Computed values

r²SCAN+rVV10 gives Ag(NH3)CN in Pbcm a bulk over shear modulus of 2.95, a longitudinal sound speed of 3.08 km/s, a transverse sound speed of 1.49 km/s, a mean sound speed of 1.67 km/s, a Debye temperature of 226 K and a minimum lattice thermal conductivity of 0.70 W/(m K).
r2SCAN gives AsIrO6Zn in P-31c, trigonal a bulk over shear modulus of 2.38, a longitudinal sound speed of 5.76 km/s, a transverse sound speed of 2.99 km/s, a mean sound speed of 3.35 km/s, a Debye temperature of 455 K and a minimum lattice thermal conductivity of 1.4 W/(m K).
r2SCAN predicts that Na2O8S2 in P-1, triclinic has a bulk over shear modulus of 1.93, a longitudinal sound speed of 4.81 km/s, a transverse sound speed of 2.66 km/s, a mean sound speed of 2.97 km/s, a Debye temperature of 378 K and a minimum lattice thermal conductivity of 1.0 W/(m K).
r2SCAN predicts that CdP2Si chalcopyrite has a bulk over shear modulus of 1.95, a longitudinal sound speed of 5.94 km/s, a transverse sound speed of 3.28 km/s, a mean sound speed of 3.65 km/s, a Debye temperature of 393 K and a minimum lattice thermal conductivity of 0.91 W/(m K). In experiments on it, the Debye temperature is 282 K (chalcopyrite).